Computed values

1T-HfS$_{2}$, two-dimensional crystal, 2L by GGA-PBEsol → E$_{vac}$ − E$_{VBM}$ 6.5 eV
Ge2NCl [Pmn21], sheet, 1 layer by DFT-LDA → E$_{vac}$ − E$_{VBM}$ 5.8 eV
ScZnAlO$_{4}$ [R3m], (11-20) face, 4.9 Å slab by HSEsol → E$_{vac}$ − E$_{VBM}$ 7.0 eV
Al2PAs [R3m], (11-20) surface, 7.9 Å film by PBE0@PBE → E$_{vac}$ − E$_{VBM}$ 6.3 eV
diamond-cubic Ge [Fd-3m], (0 0 1) face, film thickness: 7.1 Å, termination: H by DFT-LDA → E$_{vac}$ − E$_{VBM}$ 5.0 eV
ScGeBiTe$_{4}$, two-dimensional crystal by LAK (remark: doubtful) → E$_{vac}$ − E$_{VBM}$ 5.9 eV
ordered Ga$_{0.5}$Al$_{0.5}$N [P3m1], (11-20) face, 6.3 Å slab by HSE06@PBE → E$_{vac}$ − E$_{VBM}$ 6.7 eV
Sb₂SSeTe [P2₁/m], nanosheet, number of layers: 1 by PBE+D3 → E$_{vac}$ − E$_{VBM}$ 5.0 eV